otherwise clean GaAs(001)-c(4×4)α, reaction C2H5* + H* → C2H6(g) (recombinative desorption) at the two atoms of one dimer (Ga-C2H5 and As-H), the dimer is the middle one of its block, 1.28 nm² cell / r2SCAN+rVV10 (remark: the surface rearranged as it relaxed) / R(C-H) in the transition-state geometry, new bond: 1.56 Å / R(Ga-C) in the transition-state geometry, bond broken: 2.16 Å / R(As-H) in the transition-state geometry, bond broken: 1.89 Å / lower bound on the magnitude of the imaginary frequency at the transition state: 1209 cm-1